{"formula": "clean Si(100)-p(2×2) buckled-dimer surface after addition of 13.5 Br atoms per nm²", "case": "recoil ejection of Si2Br5 from the surface, T = 0 K, supercell area 1.18 nm², outward normal recoil of the whole Si₂Br₅ species, with its Si atom 3.48 Å deeper than the topmost atom and 1 Si–Si bond to the surface", "xc": "PBEsol on r2SCAN geometries", "remark": "the same calculation in r2SCAN missed its lab check on differences between elements' cohesive energies", "energy cost of removing a neutral Si₂Br₅ group with both fragment and surface held rigid [eV]": 2.35}